DFT results

| Formula | Space group | Theory | Result |
|---|---|---|---|
| RbCuAuBr₆ | No. 1 | r2SCAN+rVV10 shifted to the HSE06 gap | theoretical onset above band gap 0.17 eV; onset of direct absorption at 10 per μm 2.19 eV; efficiency of an ideal solar cell 0.5 μm thick by direct absorption 19.6 % |
| Bi2SeS2 | R-3m | r2SCAN shifted to the HSE06 gap+SOC | theoretical onset above band gap 0.16 eV; onset of direct absorption at 10 per μm 1.56 eV; direct absorption at 589 nm 35 per μm; efficiency of an ideal solar cell 0.5 μm thick by direct absorption 19.4 % |
| TlIrF6 | R-3 | r2SCAN shifted to the HSE06 gap | theoretical onset above band gap 0.12 eV; onset of direct absorption at 10 per μm 1.80 eV; direct absorption at 589 nm 0.068 per μm; efficiency of an ideal solar cell 0.5 μm thick by direct absorption 14.0 % |
| Cs₂TcICl₅ | No. 107 | r2SCAN+rVV10 shifted to the HSE06 gap | theoretical onset above band gap 0.12 eV; onset of direct absorption at 10 per μm 2.82 eV; direct absorption at 589 nm 0.00 per μm; efficiency of an ideal solar cell 0.5 μm thick by direct absorption 7.8 % |